HSE run on orthorhombic AgSbSiO₅ (space group Pnna) finished: calculated smallest direct band-gap energy Eg,dir = 3.61 eV, calculated band gap in the presence of spin-orbit coupling = 3.55 eV, calculated Eg^dir (with SOC) = 3.56 eV
r²SCAN run on Ca8N (space group Fm-3m) finished: abs. cross section per particle volume (small sphere in water, 400–700 nm) = 62 μm²/μm³, abs. cross section per particle volume (small sphere in water, 700–1350 nm) = 11 μm²/μm³